Calculated properties

We ran DFT-r2SCAN on A15 Cr3Si (-1.2% biaxial strain in the (110) plane) and found that its lowest zone-center optical phonon frequency (negative if imaginary) is 224.2 cm^-1.
We ran DFT-PBEsol on ZnTe (space group F-43m, No. 216) (+6.75% shear strain between [001] and [110]) and found that its lowest zone-center optical phonon frequency (negative if imaginary) is 174.6 cm^-1.
We ran DFT (LDA) on InAlBP3 (space group P3m1) (on the lattice of InAlBAs3) and found that its lowest zone-center optical phonon frequency (negative if imaginary) is 74.10 cm^-1.
We ran DFT-HSE06 on Zn4SeS2Te (space group Cm, No. 8) (+2.4% uniaxial strain along [100]) and found that its lowest zone-center optical phonon frequency (negative if imaginary) is 54.53 cm^-1.
When Mg2Sc2MoWO8 (space group C2/m, No. 12) (at 15 GPa) is calculated with DFT-r2SCAN (remark: not the ground state), the lowest zone-center optical phonon frequency (negative if imaginary) is -307.6 cm^-1.
When HfZrO4 (space group I-4m2, No. 119) is calculated with DFT-PBEsol, the lowest zone-center optical phonon frequency (negative if imaginary) is 127.0 cm^-1.
When HfTa4 (space group C2/m, No. 12) is calculated with DFT-HSE06, the lowest zone-center optical phonon frequency (negative if imaginary) is -33.81 cm^-1.
When MgO (space group Fm-3m) (+3% shear strain between [001] and [110]) is calculated with DFT-PBEsol, the lowest zone-center optical phonon frequency (negative if imaginary) is 385.9 cm^-1.
We ran r²SCAN+D3(BJ) on Tl3Ga3SeS2Te3 (space group P1, No. 1) and found that its lowest zone-center optical phonon frequency (negative if imaginary) is 28.91 cm^-1.
We ran r²SCAN+rVV10 on CaAu2F8 (space group C2/m, No. 12) and found that its lowest zone-center optical phonon frequency (negative if imaginary) is -37.87 cm^-1.
We ran DFT-PBEsol on Mg3Zn5S8 (space group P3m1, No. 156) and found that its lowest zone-center optical phonon frequency (negative if imaginary) is 26.16 cm^-1, its isotropic average of the lattice thermal conductivity tensor at 300 K is 13.34 W m⁻¹ K⁻¹, its κL perpendicular to c at 300 K is 15.90 W m⁻¹ K⁻¹, its c-axis lattice thermal conductivity at 300 K is 8.218 W m⁻¹ K⁻¹ and its orientation-averaged phonon thermal conductivity at 300 K for isotopically pure material is 13.92 W m⁻¹ K⁻¹.
When NaLaHf2O6 (space group R3) is calculated with DFT-PBEsol (remark: doubtful), the lowest zone-center optical phonon frequency (negative if imaginary) is 88.31 cm^-1.